DFT results

Task: estimate the DFT (r2SCAN) result for FeMnF₄ (P-4m2, #115).
Answer: theoretical k-mesh bandgap (can be wider than the actual bandgap, values under 0.1 eV given as 0) 0.86 eV

Task: estimate the HSEsol result for InScY₆N₈ (C2/m, #12).
Answer: theoretical lowest direct bandgap 1.582 eV

Task: estimate the optB88-vdW result for Re₂STe₃ (P3m1, #156).
Answer: density of electronic states g(E) within roughly 0.2 eV on either side of the Fermi level 1.092 states/eV per atom

Task: estimate the PW91 result for TlAlH4 (I4/mcm) (+4.5% biaxial strain in the (001) plane, other dimensions held).
Answer: strain energy per atom 8.831 meV/atom and average in-plane stress (σxx + σyy)/2 (tensile > 0) 2.860 GPa